Formula	Space group	Case	Method	Adsorption energy of whole N2 in r2SCAN [eV]
cubic CuNi3O (100)	Pm-3m	-	r2SCAN	-1.18
rhombohedral Co9Hf2Tb (0001)	R-3m	-	r2SCAN	-1.23
orthorhombic Sn3Sr7O2 (010)	Cmmm	-	r2SCAN	-0.20
ZrTe	P-6m2	(11-20) surface	r2SCAN	-1.25